With PBEsol, we obtain for N at an interstitial site (N_i) in zinc-blende BP (charge state -1) (remark: from a small supercell, whose images affect the defect strongly) a distance between N and its nearest B neighbour of 1.41 Å, a distance between N and its nearest P neighbour of 1.58 Å, a N–P distance to the 2nd nearest P atom of 2.19 Å and a N–B distance to the 2nd nearest B atom of 2.39 Å.